Task: estimate the r2SCAN+rVV10 result for Si2BP (I-42d, #122).
Answer: volume 15 Å³/atom

Q: What does DFT-r2SCAN give for Ca2PF (R-3m, #166)?
A: The volume is 21 Å³/atom.

Task: estimate the DFT-r2SCAN result for Gd4AsSe3 (I4/mmm, #139).
Answer: volume 25 Å³/atom

Q: What does r2SCAN+rVV10 give for SrYCuTe3 (Cmcm, #63)?
A: The volume is 29 Å³/atom.

Task: estimate the DFT-r2SCAN result for La3Pd4Zn4 (Immm, #71).
Answer: volume 20 Å³/atom

Q: What does DFT-r2SCAN give for Ca4Sb2Te (I-42d, #122)?
A: The volume is 30 Å³/atom.

Task: estimate the DFT-r2SCAN result for PuPd8 (I4/mmm).
Answer: volume 16 Å³/atom

Q: What does DFT-r2SCAN give for CaU2O6 (Immm, #71)?
A: The volume is 13 Å³/atom.

Task: estimate the r2SCAN+rVV10 result for AgHg2InSe4 (Cm, #8).
Answer: volume 28 Å³/atom

Q: What does DFT-r2SCAN give for La4Cu3Bi8 (P-4m2, #115)?
A: The volume is 28 Å³/atom.

Task: estimate the DFT-r2SCAN result for Na8Cu5O10 (Cm, #8).
Answer: volume 13 Å³/atom

Q: What does DFT-r2SCAN give for ordered Ba0.8Sr0.2O (R-3m, #166)?
A: The volume is 20 Å³/atom.